DFT results

r2SCAN+rVV10 run on disordered RuO2 layer on Ru(0001), with 3.8 OH per nm² (a model of ruthenium's native oxide), reaction Ru(tmm)(CO)3 → Ru(tmm)(CO)2* + CO (Ru(tmm)(CO)3 = tricarbonyl(trimethylenemethane)ruthenium) at a full inhibitor layer of butanethiol (bound by BuSH + OH* → C4H9S* + H2O; 3.8 per nm²), less one molecule per cell,, 1.57 nm² cell (remark: not checked against measurements; a spectator ligand has slipped on or left its metal; an unconfirmed saddle; one patch of a glass that a learned potential made; the reference layer relaxed to a lower form) finished: activation barrier relative to the adsorbed state = 2.60 eV
r2SCAN+rVV10//rev-vdW-DF2 run on fragmentation of adsorbed Al(CH3)2F into Al(CH3)F and CH3 adspecies on Al-terminated RuAl(100) (remark: this method puts whole depositions too far uphill) finished: reaction energy for separately adsorbed reactants and products = 0.73 eV
a collision-limit estimate on r2SCAN-D4//PBE0-D3(BJ) with Lindemann falloff run on gas-phase reaction Ru(MeCp)2 → Ru(MeCp) + MeCp (remark: not checked against measurements) finished: decadic logarithm of the maximum rate coefficient in s⁻¹ at 300 °C in 100 Pa of N2 = -29.3
harmonic transition-state theory on RPBE//rev-vdW-DF2 run on BF* → B* + F* on Mo(110) finished: log10 of the rate constant of the forward reaction in s⁻¹ at 200 °C = -3.7, log10 of the rate constant of the forward reaction in s⁻¹ at 300 °C = -0.9, log10 of the rate constant of the forward reaction in s⁻¹ at 400 °C = 1.1, log10 of the reverse rate constant in s⁻¹ at 300 °C, per site at unit coverages = 4.3